We ran DFT (r2SCAN) on ζ-Nb₂O₅ and found that its electron effective mass is 1.24 mₑ. Experimentally, Nb2O5 (phase not stated) has an electron mass of 3 m_e (density-of-states).
We ran DFT (PBE) on the lanthanum yttrium aluminum oxide La₂YAl₃O₉ [Cmmm, orthorhombic] and found that its electron effective mass is 0.53 mₑ.
When the strontium bismuth oxide Sr₃Bi₂O₈ [R-3m, rhombohedral] is calculated with DFT (r2SCAN), the electron effective mass is 0.33 mₑ.
We ran DFT (PBEsol) on a sheet of Sn3ZnO4 (+4.5% biaxial strain in its plane) and found that its electron effective mass is 0.51 mₑ.
We ran DFT (PBEsol) on Al3PAs2 [P3m1] and found that its electron effective mass is 0.32 mₑ.
When aktashite (As₄Cu₆Hg₃S₁₂) is calculated with DFT (PBE) (remark: doubtful: the gap is so narrow that the bands may be inverted), the electron effective mass is 0.08 mₑ.
We ran rev-vdW-DF2 on BGaN₂ [P-62m, hexagonal] (under an applied pressure of 2 GPa) and found that its electron effective mass is 0.35 mₑ.
We ran DFT (PBE) on a sheet of GeS and found that its electron effective mass is 0.31 mₑ.
We ran DFT (PBE) on BiH₂NbO₆ [R-3, rhombohedral] and found that its electron effective mass is 0.86 mₑ.
When LiNaO₆TaV [R3, rhombohedral] (ε_biax = +1.2% in the (11-20) plane) is calculated with DFT (LDA) (remark: doubtful), the electron effective mass is 2.05 mₑ.
We ran GFN1-xTB (tight binding) on C₇GeSi₆ [R3m, rhombohedral] (-0.5% [11-20] uniaxial strain) (remark: doubtful) and found that its electron effective mass is 0.52 mₑ.
When Cs4F2ICl [P4/mbm] is calculated with DFT (LDA), the electron effective mass is 0.53 mₑ.
When CsTlCl2 [P-3m1] is calculated with DFT (PBE), the electron effective mass is 0.46 mₑ.
We ran DFT (LDA) on InGaAl2O6 [Cm] (+1.5% uniaxial strain along [001], other dimensions held) and found that its electron effective mass is 0.29 mₑ.
We ran DFT (LDA) on BeCdSSe [Pmm2, orthorhombic] and found that its electron effective mass is 0.17 mₑ.
When the magnesium zinc oxide MgZn₆O₇ [R3m, rhombohedral] (ε_biax = +2% in the (0001) plane) is calculated with DFT (PBEsol), the electron effective mass is 0.15 mₑ.